With PBEsol, we obtain for a N-on-O substitution (site 1 of 2) in orthorhombic Li<sub>4</sub>ZrO<sub>4</sub> (space group Cmcm, no. 63) (N doping level: 12.5%) a total magnetic moment per cell of 1 μ_B and a max. atomic spin moment m<sub>s</sub> of 0.525 μ_B.
With PBE, we obtain for InAlAsSb (space group P3m1) (remark: doubtful: the gap is so narrow that the bands may be crossed or inverted) a computed minimum direct band gap of 0.049 eV.